SCAN run on TiMoC2 (R-3m) finished: density of states N(E) averaged over approximately E_F ± 0.4 eV = 0.333 states/eV per atom
PBE run on brookite (titanium dioxide), (010) surface, film thickness 13.9 Å finished: theoretical minimum direct energy gap = 2.248 eV; vs experimental value: bulk TiO2 (brookite, Pbca): band gap 3.2 eV
PBE run on (010) AuGa surface (Pnma), film thickness 7.5 Å (remark: doubtful) finished: density of states N(E) averaged over approximately E_F ± 0.2 eV = 0.405 states/eV per atom
PET-OMat-S (machine-learned potential) run on Bi2GeTe4 (R-3m), As substituting for Te (6-fold site), substituted fraction x = 1/16 (remark: doubtful: it includes the strain energy of another functional's geometry) finished: substitutional energy = 0.76 eV